Calculated properties

missing O atom near the SiO2-on-4H-SiC interface on the polar faces (model 3), 0.8 Å into the amorphous SiO2 from interface 1, the Si face, (0001), of 4H-SiC against SiO2, at a site bonded to 2 Si by r2SCAN (remark: one site in one model; a metastable level in HSE06; the same calculation in HSE06 missed its lab check) -> ε(+2/+1) − E_VBM, 4H-SiC 0.16 eV